Formula	Space group	Case	experiment	Method	Result
Be4GeTe5	P3m1, trigonal	-	-	r2SCAN+rVV10	mass density 5.26 g/cm3; E_compound − E_competing phases 44 meV per atom; cohesive energy 3.55 eV per atom
K8Bi3Ta5O24	Pm-3m	-	-	DFT (r2SCAN)	mass density 6.97 g/cm3; E_compound − E_competing phases 27 meV per atom; cohesive energy 5.33 eV per atom
LiAuIn	P6_3/mmc, hexagonal	-	-	DFT (r2SCAN)	mass density 9.32 g/cm3; E_compound − E_competing phases -19 meV per atom; cohesive energy 2.96 eV per atom; total density of states (TDOS) at EF 0.27 per eV per atom
lanthanum tantalate	Pca2_1, orthorhombic	-	-	DFT (r2SCAN)	mass density 7.79 g/cm3; cohesive energy 7.39 eV per atom
lithium gallium oxide	Cm, monoclinic	-	LiGaO2 (orthorhombic, Pna21): density = 4.17 g/cm³ (single crystal)	DFT (r2SCAN)	mass density 4.24 g/cm3; E_compound − E_competing phases 24 meV per atom; cohesive energy 4.72 eV per atom
LaPr(BO3)2	P2_1/m, monoclinic	-	-	hybrid DFT (HSE06)	mass density 5.20 g/cm3; E_compound − E_competing phases 15 meV per atom
MgAu2O4	C2/c, monoclinic	-	-	DFT (r2SCAN)	mass density 9.59 g/cm3; E_compound − E_competing phases -19 meV per atom; cohesive energy 3.82 eV per atom
Na2Hf3S6	C2/m, monoclinic	-	-	DFT (r2SCAN)	mass density 5.54 g/cm3; E_compound − E_competing phases 1 meV per atom; cohesive energy 5.29 eV per atom; total density of states (TDOS) at EF 0.32 per eV per atom
BiCu2O4	I-4, tetragonal	-	-	r2SCAN+U	mass density 8.44 g/cm3
Hf(TeO3)2	Pa-3, cubic	-	-	r2SCAN+rVV10	mass density 5.26 g/cm3; E_compound − E_competing phases 65 meV per atom; cohesive energy 5.19 eV per atom
barium phosphide	I-42d, tetragonal	-	-	r2SCAN+rVV10	mass density 4.50 g/cm3; E_compound − E_competing phases -26 meV per atom; cohesive energy 4.01 eV per atom
CaPt3O6	Immm	-	-	DFT (r2SCAN)	mass density 10.34 g/cm3; E_compound − E_competing phases 121 meV per atom; cohesive energy 4.74 eV per atom
SrTm5MgS8	Immm, orthorhombic	-	-	DFT (r2SCAN)	mass density 6.15 g/cm3; E_compound − E_competing phases 50 meV per atom; total density of states (TDOS) at EF 0.21 per eV per atom
ordered Hg0.5Cd0.25Zn0.25Se0.25S0.75	P2_1, monoclinic	-	-	r2SCAN+rVV10	mass density 6.42 g/cm3; E_compound − E_competing phases 42 meV per atom; cohesive energy 2.57 eV per atom
Zr4Mo4GeSiC6	P-6m2	-	-	DFT (r2SCAN)	mass density 7.41 g/cm3; E_compound − E_competing phases 56 meV per atom; cohesive energy 6.78 eV per atom; total density of states (TDOS) at EF 0.43 per eV per atom
Nb4CAs3	P6_3/mmc, hexagonal	-	-	DFT (r2SCAN)	mass density 7.91 g/cm3; E_compound − E_competing phases 1 meV per atom; cohesive energy 6.03 eV per atom; total density of states (TDOS) at EF 0.23 per eV per atom
Ge4O3S5	P2	-	-	DFT (r2SCAN)	mass density 3.28 g/cm3; E_compound − E_competing phases 88 meV per atom; cohesive energy 4.08 eV per atom
Cu12MgAl3S16	I-43m, cubic	-	-	DFT (r2SCAN)	mass density 3.97 g/cm3; E_compound − E_competing phases 30 meV per atom; cohesive energy 3.94 eV per atom; total density of states (TDOS) at EF 0.75 per eV per atom
AlRh2O6	P4_2/mnm, tetragonal	-	-	DFT (r2SCAN)	mass density 6.15 g/cm3; cohesive energy 5.02 eV per atom; total density of states (TDOS) at EF 0.313 per eV per atom
TiNb3V7Mo	P3m1, trigonal	-	-	DFT (r2SCAN)	mass density 7.09 g/cm3; E_compound − E_competing phases 6 meV per atom; cohesive energy 5.23 eV per atom; total density of states (TDOS) at EF 0.92 per eV per atom
NdB2C	Pbam	-	-	DFT (r2SCAN)	mass density 6.26 g/cm3; E_compound − E_competing phases 49 meV per atom; total density of states (TDOS) at EF 0.21 per eV per atom
NaSi3As3	Pbam, orthorhombic	-	-	r2SCAN+rVV10	mass density 3.41 g/cm3; E_compound − E_competing phases -21 meV per atom; cohesive energy 3.80 eV per atom
Ti2TaC3	P-3m1, trigonal	-	-	DFT (r2SCAN)	mass density 8.25 g/cm3; E_compound − E_competing phases 20 meV per atom; cohesive energy 7.62 eV per atom; total density of states (TDOS) at EF 0.24 per eV per atom
Ga7GeAs3S4	Pm, monoclinic	-	-	r2SCAN+rVV10	mass density 4.58 g/cm3; cohesive energy 3.67 eV per atom
CsTlNi2Cr3O12	P2_13, cubic	-	-	r2SCAN+U	mass density 4.80 g/cm3; E_compound − E_competing phases -6 meV per atom
ordered LiW2O4I1.5Br3.5	P-1, triclinic	-	-	r2SCAN+rVV10	mass density 5.45 g/cm3; E_compound − E_competing phases 29 meV per atom; cohesive energy 4.59 eV per atom
Sc5HfTi2N8	C2/m, monoclinic	-	-	DFT (r2SCAN)	mass density 5.84 g/cm3; E_compound − E_competing phases 25 meV per atom; cohesive energy 6.74 eV per atom; total density of states (TDOS) at EF 0.25 per eV per atom
Ho3AsSeS	P3m1, trigonal	-	-	r2SCAN+rVV10	mass density 8.44 g/cm3; E_compound − E_competing phases 16 meV per atom; total density of states (TDOS) at EF 0.31 per eV per atom
zinc	Fm-3m, cubic	treated as non-magnetic	Zn (P63/mmc): cohesive energy = 130.7 kJ/mol (enthalpy of atomization); Zn (hcp, P63/mmc): density = 7.12 g/cm³ (293 K)	DFT (r2SCAN)	mass density 7.57 g/cm3; cohesive energy 1.43 eV per atom; total density of states (TDOS) at EF 0.29 per eV per atom
Nb7O12F9	R3, rhombohedral	-	-	r2SCAN+rVV10	mass density 3.96 g/cm3; E_compound − E_competing phases -5 meV per atom; cohesive energy 6.34 eV per atom; total density of states (TDOS) at EF 0.26 per eV per atom
TlIn3Te3	Pnnm	-	-	r2SCAN+rVV10	mass density 6.78 g/cm3; E_compound − E_competing phases -25 meV per atom; cohesive energy 2.97 eV per atom
Bi2MnTiO6	P1, triclinic	-	-	r2SCAN+U	mass density 7.11 g/cm3